First-principles data

Crystal & Symmetry & System & Functional & Remark & Result \\
\hline
tantalum hemicarbide (Ta2C) & P-3m1 & Fe incorporated on the Ta sublattice, Δμi ≤ 0 and vacancy E_f ≥ 0 as the only bounds on the rich limits, no limits from other compounds & optB86b-vdW on r²SCAN geometries & not checked against measurements & Fe impurity formation energy in the Ta-rich limit, referenced to bulk Fe 2.23 eV; Fe impurity formation energy in the C-rich limit, referenced to bulk Fe 1.23 eV \\
hydroxylated α-Al2O3(0001) (15.3 bridging OH/nm²) & - & surface O atom (bonded to H and 2 Al, and to Zr of the adsorbate; donating 2 H bonds to O; level with the adsorbate-free surface's top heavy atom) beside the adsorbed product of the step O-H* + Zr(NEtMe)4 → O-Zr(NEtMe)3* + HNEtMe, surface coverage 0.73 nm⁻² & PBEsol ΔSCF on r²SCAN+rVV10 geometries & its lab check passed, but had no case like this; the product may have lower forms & O 1s binding energy (referenced to the vacuum level of the adsorbate-free surface, calibrated to one measured line) 535.54 eV; O 1s chemical shift referenced to the substrate's own O 1s line 1.20 eV \\
anatase TiO2 (101) surface without adsorbates & - & etch step *OH + *OH → *O + H2O(g) (H2O forming from OH and a neighbouring OH; once the site has reacted with 2 HBr), A_cell = 1.16 nm² & rev-vdW-DF2//r²SCAN+rVV10 & not checked against measurements; a higher saddle may lie on the way; includes a rearrangement after desorption; the initial surface may have a lower form & effective barrier (largest energy rise from an earlier to a later state along the pathway, including desorption) 1.12 eV \\
ZrO2 (amorphous) between the (111) faces of two platinum electrodes & - & O atom (bonded to 3 Zr at 2.10 to 2.17 Å; 3.0 Å into the amorphous ZrO2 from the electrode's outer plane) in a stack & LAK ΔSCF on r²SCAN geometries & atoms' shifts narrowly missed their lab check; one small model of the interface; the shift's zero is unsure by a few tenths of an eV & O 1s XPS chemical shift referenced to the average binding energy of amorphous ZrO2 sites 3 to 5.5 Å from the metal 0.24 eV \\
Ru(0001)/β-Si3N4(0001) CSL heterointerface containing Ti & - & most favorable segregation site, 1 solute per 1.58 nm², supercell with 25:3 surface cells, rotation angle 30°, in-plane strains in Si3N4 of 2.6% and 2.6% & r2SCAN & an idealized interface, with no sites tried inside the Si3N4 & Hirshfeld magnetic moment of the Ti solute 0.00 μ_B \\
SiO2 on Si(001) & - & O atom (bonded to 2 Si at 1.59 to 1.63 Å with an angle of 143°; 3.9 Å from the defect's centre; 0.2 Å into the Si from the interface) at C on Si's site with added H (charge -1; 3.8 Å into the Si from the interface) in a stack & r²SCAN ΔSCF on HSE06 geometries & atoms' shifts narrowly missed their lab check; one small model of the interface; includes this model's interface dipole & ΔEB(O 1s) referenced to the average line position inside the a-SiO2 layer without the defect -1.65 eV \\
HfN & Fm-3m & Cr on Hf's site & RPBE on r²SCAN geometries & - & local magnetic moment on Cr 2.87 μ_B \\
the reaction Al(acac)Cl2* → Al(acac)Cl* + Cl* on Al-terminated Ni2Al3(10-11) & - & acac: acetylacetonate & rev-vdW-DF2 & this method missed its lab check & forward activation barrier from the adsorbed reactant 0.10 eV; apparent activation energy relative to the gas-phase reactant -2.74 eV \\
C_Si near the 4H-SiC(1-100)/SiO2 interface & - & site bonded to 3 C + 1 O, 4H-SiC region, 0.3 Å from interface 2 & HISS & one site in one model; shallow levels aren't counted; includes a wider rearrangement of the stack & stable charge state in the p-type limit (EF at the top of the 4H-SiC valence band) 2 e; defect charge state with the Fermi level at the conduction band edge of 4H-SiC 0.00 e \\
Si0.5Ge0.5(100) with every Si–Ge dimer saturated by OH (on Si) and H (on Ge), adjacent dimers in a row oppositely oriented & - & F atom (bonded to Si of the surface; one of 2 alike) of reacted F2 (split into 2 × F (on Si)), surface coverage 0.82 nm⁻² & r²SCAN on r²SCAN+rVV10 geometries & one random arrangement of the alloy; other products may be lower & ground-state q_Bader(F) -0.85 e; Bader charge on core-ionised F, counting the hole's positive charge -0.03 e; adsorbate's uptake of Bader electrons in response to core ionisation (overstates the charge transfer) 0.16; peak-to-peak variation of the initial-state fluorine 1s shift among like atoms 0.23 eV \\
amorphous MgAl2O4 network & - & one H2 molecule, at one cell's bottleneck, in a ring of 2 Al, 2 Mg and 4 O atoms, centred 1.86 Å from the nearest atom of the undisturbed glass, closest contact H to O 1.84 Å & r²SCAN on r²SCAN+rVV10 geometries & not checked against measurements; a learned potential made the glass & activation energy for permeation, from the gas phase to the top of the easiest path through the glass 1.62 eV; diffusion barrier (highest point on the lowest-barrier path through the glass, relative to the lowest-energy site) 1.59 eV \\
MoF5* + SiH3* → MoF4* + SiH3F* on the Mo/Si-terminated tetragonal MoSi2(110) surface & - & - & RPBE//rev-vdW-DF2 & this method puts whole depositions too far uphill & reaction energy E_rxn, non-interacting separate adsorbates -0.97 eV \\